Computed values

formula; space group; case; method; EA [eV]; lab value
(100) Zn2BVAs4 surface; I-4; 5.3 Å film; PBEsol; 4.55; -
orthorhombic tridymite (silicon dioxide); C2221; (110) surface, 4.4 Å film; PBEsol; 2.89; SiO2 (amorphous): electron affinity 0.9 eV (300 K, approximate)
GaNbO4 (gallium niobate); I-4m2; (100) surface, 3.8 Å film; PBEsol; 3.97; -
(110) chalcopyrite cadmium tin phosphide surface; I-42d; 8.3 Å film; r2SCAN; 4.32; CdSnP2 (chalcopyrite, I-42d): electron affinity 4.41 eV